Co2GaGe2 [P-3m1], (0001) surface, 18.9 Å film by DFT (LDA) → E_surf 1.35 J/m^2
BaNi₂Si(112̄0) [P6₃/mmc, no. 194], 10.0 Å film by SevenNet-l3i5 (machine-learned potential) → E_surf 0.74 J/m^2
HfNi₂As₂(112̄0) [P3̄m1, no. 164], 5.9 Å film by DFT-HSE06 (remark: doubtful: it includes the strain energy of another functional's geometry) → E_surf 1.32 J/m^2
ScZr₂Zn₅(100) [I4/mmm, no. 139], 11.1 Å film by DFT-r2SCAN → E_surf 1.58 J/m^2
BaLaS2F [P4/nmm], (100) surface, 8.3 Å film by DFT-HSE06 → E_surf 0.62 J/m^2
RuNi₄(010) [Immm, no. 71], 7.1 Å film by PET-OMat-S (machine-learned potential) → E_surf 2.47 J/m^2
indium oxide(112̄0) [R3̄, no. 148], 11.1 Å film by DFT-r2SCAN → E_surf 1.34 J/m^2
Ti3TaIn2C2 [P3m1], (11-20) surface, 6.2 Å film by vdW-DF3-opt1 (remark: doubtful: it includes the strain energy of another functional's geometry) → E_surf 2.49 J/m^2
Li₂Ta₃N₅(110) [C2/m, no. 12], 7.7 Å film by DFT-HSE06 (remark: doubtful: it includes the strain energy of another functional's geometry) → E_surf 1.34 J/m^2
FeTi2Si2 [P4/mbm], (100) surface, 6.0 Å film by r2SCAN+rVV10 (remark: doubtful) → E_surf 2.61 J/m^2
Ti2Nb5Mo [I4/mmm], (100) surface, 4.6 Å film by rev-vdW-DF2 (remark: doubtful: it includes the strain energy of another functional's geometry) → E_surf 2.29 J/m^2
Mg₄Pd₂Ag₃(101̄0) [P3̄m1, no. 164], 11.7 Å film by MACE-MPA-0 (machine-learned potential) → E_surf 1.05 J/m^2
Zr3SnN [Cmcm], (100) surface, 5.1 Å film by DFT-HSE06 (remark: doubtful: it includes the strain energy of another functional's geometry) → E_surf 1.99 J/m^2
IrAl₂(101̄0) [P6̄2m, no. 189], 6.1 Å film by PET-OMAD-S (machine-learned potential) → E_surf 1.92 J/m^2
BaAlSnH(112̄0) [P3m1, no. 156], 4.6 Å film by DFT (LDA) (remark: doubtful: it includes the strain energy of another functional's geometry) → E_surf 0.87 J/m^2
YAgSe₂(001) [P4̄2₁m, no. 113], 12.8 Å film by DFT-r2SCAN → E_surf 0.50 J/m^2